| crystal | symmetry | system | functional | density of states within about 0.2 eV of the Fermi level [states/eV per atom] | mean Fermi velocity [10⁵ m/s] |
|---|---|---|---|---|---|
| white tin (Sn) | - | biaxially strained by +1.5% in the (001) plane | PBE+SOC | 0.514 | 12.07 |
| TiRh3 | Pm-3m | on the lattice of HfRh3 | GGA-PBEsol | 0.971 | 3.848 |